Formula & Symmetry & Method & Distance to the next valence band [eV] \\
\hline
KPdPS4 & I4/mcm & r²SCAN+rVV10 & 0.30 \\
trigonal FrAg₃S₂ & No. 164 & r²SCAN+rVV10 & 0.00 \\
monoclinic Cs₂SnTeS₂ & No. 12 & r²SCAN+rVV10 & 0.22 \\
orthorhombic CsLiCeO₃ & No. 63 & r²SCAN & 0.13 \\